* In5PAs2Sb2 (Imm2), (100) surface, 6.6 Å film: HSE06 electron affinity 4.3 eV
* Ag₂ThNa₂Se₄ (#12), (001) slab, slab thickness = 13.9 Å: HISS electron affinity 2.2 eV
* Au₂La₃Si₄ (#12): PET-OMAD-S (machine-learned potential) mean atomic volume 22 Å³ per atom
* GeTiTe3 (R-3), sheet, 1 layer: rMS-RPBEl (remark: doubtful: it includes the strain energy of another functional's geometry) formation energy per atom -0.4 eV/atom
* Mo₂Se₃Te (#160), neutral Te-site vacancy, 24-atom simulation cell, with respect to the elemental phases: rev-vdW-DF2 defect formation energy 2.1 eV
* Mo₈W (#139), (100) slab, slab thickness = 9.4 Å: PBEsol surface energy 3.5 J m⁻²
* Sn5Se4 (P21/c), (010) surface, 11.4 Å film: TM (remark: doubtful: the gap is so narrow that the bands may be crossed or inverted) calculated energy band gap 0.1 eV
* SnTi₂ (#139), (001) slab, slab thickness = 18.0 Å: r²SCAN+SOC density of states N(E) averaged over approximately E_F ± 0.2 eV 1.388 states/eV per atom
* In₇AuSr₂ (#35): rev-vdW-DF2 density of states N(E) averaged over approximately E_F ± 0.4 eV 0.304 states/eV per atom
* W2CoRuCu3Ni (C2/m): HSE06 (remark: doubtful) formation energy per atom 0.3 eV/atom
* Zn₂HgCd₂S₅ (#8), neutral Hg-on-Zn antisite (site 2 of 2), 30-atom simulation cell, with respect to the elemental phases: r²SCAN+D4 defect formation energy 1.6 eV
* MgHf2S4 (C2/m): PET-OMat-S (machine-learned potential) Hill shear modulus 37.92 GPa, VRH Young's modulus 96.44 GPa, ν_H 0.272, longitudinal sound velocity v_l (polycrystalline) 4.455 km/s, v_t (polycrystal) 2.494 km/s, θ_D from elastic constants 305.4 K